Task: estimate the LDA result for W2Ir3Co3 (#38).
Answer: near-Fermi-level density of states (DOS, window half-width ≈ 0.4 eV) 0.802 states/eV per atom, DOS spin polarization near E_F -0.14 % and highest spin moment of any atom 0.317 Bohr magnetons

Task: estimate the HSEsol result for VSi2 (vanadium disilicide) (#139).
Answer: near-Fermi-level density of states (DOS, window half-width ≈ 0.4 eV) 0.323 states/eV per atom

Task: estimate the PBEsol result for a neutral W-on-Co antisite defect (next to 8 Co, 2 Nb, 1 Ta and 1 W) in TaNbWCo9 (#38) (24-atom cell).
Answer: near-Fermi-level density of states (DOS, window half-width ≈ 0.4 eV) 0.917 states/eV per atom

Q: What does mBEEF give for Ti2PdPt (#12)?
A: The near-Fermi-level density of states (DOS, window half-width ≈ 0.4 eV) is 0.946 states/eV per atom.

Task: estimate the HSE06 result for Mo4MnB2Si (#69) (remark: not the ground state).
Answer: near-Fermi-level density of states (DOS, window half-width ≈ 0.4 eV) 0.389 states/eV per atom, DOS spin polarization near E_F 23.36 % and highest spin moment of any atom 3.333 Bohr magnetons

Task: estimate the BLYP result for NbMoCr4 (#216).
Answer: near-Fermi-level density of states (DOS, window half-width ≈ 0.4 eV) 1.316 states/eV per atom

Task: estimate the rMGGAC result for an As atom occupying an Au lattice site in A15 Ta3Au (1 in 8).
Answer: near-Fermi-level density of states (DOS, window half-width ≈ 0.4 eV) 0.954 states/eV per atom

Task: estimate the HSE06 result for Cu substituting for Al in Pt3Al (I4/mcm) (1 in 8).
Answer: near-Fermi-level density of states (DOS, window half-width ≈ 0.4 eV) 0.458 states/eV per atom

Task: estimate the HISS result for Pt3TeS2Se3 (#8).
Answer: near-Fermi-level density of states (DOS, window half-width ≈ 0.4 eV) 0.061 states/eV per atom

Task: estimate the r2SCAN result for a B atom occupying a C lattice site in La2Ru2CGe2 (#12) (1 in 4).
Answer: near-Fermi-level density of states (DOS, window half-width ≈ 0.4 eV) 0.477 states/eV per atom

Task: estimate the rMS-RPBEl result for orthorhombic platinum silicide (#62).
Answer: near-Fermi-level density of states (DOS, window half-width ≈ 0.4 eV) 0.235 states/eV per atom

Task: estimate the LDA result for a Cd atom occupying a Zn lattice site in Zr3IrRhAuZn3 (#143) (1 in 9).
Answer: near-Fermi-level density of states (DOS, window half-width ≈ 0.4 eV) 0.609 states/eV per atom

Task: estimate the PBEsol result for an Y atom occupying a La lattice site in La3IrIn3Sn2 (#189) (11.1% Y).
Answer: near-Fermi-level density of states (DOS, window half-width ≈ 0.4 eV) 0.400 states/eV per atom

Task: estimate the r2SCAN result for a neutral Au monovacancy in ScAu2Al (#225) (32-atom cell).
Answer: near-Fermi-level density of states (DOS, window half-width ≈ 0.4 eV) 0.428 states/eV per atom

Task: estimate the BEEF-vdW result for an In atom occupying a Sn lattice site in ScCuSnSe2Te (#63) (1 in 6).
Answer: near-Fermi-level density of states (DOS, window half-width ≈ 0.4 eV) 0.179 states/eV per atom

Q: What does r2SCAN+SOC give for an In atom occupying an Ag lattice site in Pd5AgP (#123) (1 in 4)?
A: The near-Fermi-level density of states (DOS, window half-width ≈ 0.4 eV) is 0.440 states/eV per atom.